tungsten ruthenium silicide WRu2Si in P4/mmm, (110) surface plane, 6.0-Å-thick slab
functional: MACE-MPA-0 (machine-learned potential)
surface formation energy: 2.56 J/m2

ordered FeTe1.5Se0.5 in Pm, neutral Se vacancy defect, 24-atom supercell, referenced to the pure elements
functional: DFT (PBEsol)
energy of formation: 3.38 eV

molybdenum boride Mo3B2 in P4/mbm, Y incorporated on the Mo sublattice (6-fold site), substituted fraction x = 1/18
functional: r2SCAN+SOC
density of states N(E) averaged over approximately EF ± 0.4 eV: 0.465 states/eV per atom

Y2Ni12P7 in P-6
functional: r2SCAN meta-GGA
length of lattice vector a: 8.977 angstrom
lattice parameter c: 3.671 angstrom

intermetallic Y2HfRh2 (100) surface in P4/mbm, 6.9-Å-thick slab
functional: DFT (PBEsol)
density of states N(E) averaged over approximately EF ± 0.2 eV: 1.113 states/eV per atom

CsTlTe in P3m1, (11-20) surface, 12.4 Å film
functional: DFT (PBEsol)
ionization potential (IP): 3.76 eV

Mn2Cr3AlSe8 in R-3m
functional: r2SCAN meta-GGA
conduction-band effective mass: 0.44 m_0

intermetallic PrAgPb in P63mc
functional: r2SCAN meta-GGA
remark: not the ground state
V/N: 26.9 Å^3/atom

Mn2Ge in Fmmm
functional: HSE06 hybrid DFT
magnetization M: 2.67 μ_B/atom

intermetallic Ti4RuFe3 (110) surface in P4/mmm, 6.3-Å-thick slab
functional: r2SCAN+rVV10
remark: doubtful
density of states N(E) averaged over approximately EF ± 0.2 eV: 0.846 states/eV per atom
spin polarization around the Fermi energy: -22.05 %
largest atomic spin magnetic moment: 2.455 μB

intermetallic Ca3Pd4Al4 in I-42m, neutral Ca vacancy defect, 33-atom supercell, referenced to the pure elements
functional: DFT (PBEsol)
energy of formation: 2.71 eV

orthorhombic perovskite potassium niobium oxide, Sn incorporated on the Nb sublattice, substituted fraction x = 1/8
functional: DFT-LDA
computed widest DOS gap near the Fermi level EF: 2.135 eV
computed ε(lowest unoccupied) − ε(highest occupied): 0.000 eV

intermetallic VIr4Ga3 in C2/m, Hg incorporated on the Ga sublattice (next to 8 Ir and 4 V), substituted fraction x = 1/12
functional: DFT (PBEsol)
remark: doubtful: it relaxed to a cell whose proportions differ from the given one's by over 8%
density of states N(E) averaged over approximately EF ± 0.4 eV: 0.526 states/eV per atom
spin polarization around the Fermi energy: 14.43 %
total spin moment per cell: 0.772 μB
largest atomic spin magnetic moment: 0.223 μB

PbGe2Br6 in C2/m, sheet, 3 layers
functional: DFT-LDA
ionization potential (IP): 6.71 eV

Hf2ZrS3Se3 in R3
functional: SCAN
computed widest DOS gap near the Fermi level EF: 0.963 eV
computed ε(lowest unoccupied) − ε(highest occupied): 0.963 eV

intermetallic Ti6WIr5 in Cmmm
functional: r2SCAN+D3(BJ)-ATM+SOC
density of states N(E) averaged over approximately EF ± 0.4 eV: 0.808 states/eV per atom

Cd3Zn3S4Se2 in P1, neutral interstitial Se, 36-atom supercell, referenced to the pure elements
functional: DFT (PBEsol)
energy of formation: 1.66 eV

calcium gold antimonide CaAuSb, (10-10) film, around 8 angstroms thick, outermost gold swapped out for silver
functional: N12-SX
electron affinity χ: 3.56 eV

ordered BeGe0.5Si0.5AsP in P1
functional: r2SCAN meta-GGA
crystallographic density Dx: 3.775 g/cc
⟨dNN⟩: 2.224 angstrom
length of lattice vector a: 5.260 angstrom
lattice parameter b: 5.261 angstrom
lattice parameter c: 6.430 angstrom
average distance from P to its 4 nearest neighbors: 2.237 angstrom

ilmenite-type calcium tin oxide, Gd incorporated on the Ca sublattice, with 12.5% gadolinium
functional: r2SCAN meta-GGA
remark: doubtful
total spin moment per cell: 7.014 μB
largest atomic spin magnetic moment: 6.907 μB

intermetallic Sc2Ir3Zn (10-10) surface in P-3m1, 11.5-Å-thick slab
functional: BLYP
work function Φ: 3.05 eV

manganese nickel selenide MnNi3Se4 in P-43m
functional: DFT (PBEsol)
length of lattice vector a: 5.271 angstrom
crystallographic density Dx: 6.202 g/cc
⟨dNN⟩: 2.284 angstrom
average distance from Se to its 4 nearest neighbors: 2.284 angstrom

intermetallic Ti2Co3Al2 in R3m
functional: DFT (PBEsol)
V/N: 13.0 Å^3/atom

cadmium tin telluride CdSn4Te5 in I4/mmm, neutral Te vacancy defect (next to 1 Cd and 5 Sn), 50-atom supercell, referenced to the pure elements
functional: MACE-MPA-0 (machine-learned potential)
energy of formation: 1.36 eV

ordered ReSe0.5Te1.5 in P-1, sheet, 2-layer slab
functional: rVV10
hole conductivity effective mass (directional harmonic mean): 1.157 m_0

cesium tetrabromogallate (CsGaBr4) in Pnma, neutral Ga vacancy defect, 24-atom supercell, referenced to the pure elements
functional: PET-OMat-S (machine-learned potential)
energy of formation: 4.83 eV

intermetallic Ti2Pd5 (001) surface in C2/c, 10.6-Å-thick slab
functional: r2SCAN meta-GGA
work function Φ: 4.05 eV

WC-type tungsten mononitride, Zr incorporated on the W sublattice, substituted fraction x = 1/18
functional: DFT (PBEsol)
density of states N(E) averaged over approximately EF ± 0.4 eV: 0.488 states/eV per atom

intermetallic TaV5W6 in Immm
functional: SevenNet-l3i5 (machine-learned potential)
E_f: -0.15 eV per atom

GaB2As2Sb (100) surface in Imm2, 3.5-Å-thick slab
functional: DFT-LDA
electron affinity χ: 3.90 eV

In3AsSb2 in C2/m, P substituting for Sb (next to 5 In and 1 Sb), 1 in 8
functional: DFT (PBEsol)
density of states N(E) averaged over approximately EF ± 0.4 eV: 0.355 states/eV per atom

germanium (Ge) in P-3m1, vanadium at a substitutional site, substituted fraction x = 1/36
functional: r2SCAN+D3(BJ)
remark: doubtful
ΔE_sub: 1.87 eV